1. Mo₂S₅Se₃W₂ (P3m1, #156), -3% biaxial strain parallel to (0001): GFN1-xTB (tight binding) (remark: doubtful: it relaxed to a cell whose proportions differ from the given one's by over 8%) strain energy E_s 21.09 meV/atom, average in-plane stress (tensile positive) -6.634 GPa
2. sodium silver oxide NaAgO (I4/mmm, #139), +2% axial strain in the [001] direction: PBE total (electronic + ionic) dielectric constant 6.7
3. Cd4HgS5 (Imm2): LDA V/N 24.5 Å³ per atom
4. WMoSe4, sheet, +4.5% biaxial strain in its plane: LDA electron affinity 4.48 eV